First-principles data

crystal, space group, functional, remark, result
tetragonal Cu2AgPS4, "I-42m, tetragonal", DFT (r2SCAN), -, maximum phonon frequency 508 cm^-1; maximum ωLO(Γ) 506 cm^-1; average phonon frequency ⟨ω⟩ 217 cm^-1; first-moment Debye temperature 416 K; largest phonon band gap 92 cm^-1; energy of zero-point lattice vibrations 40.3 meV atom⁻¹
Sr2InSbSe5, Cmc21, r2SCAN+rVV10, has imaginary modes; without LO-TO splitting, top zone-centre optical mode 248 cm^-1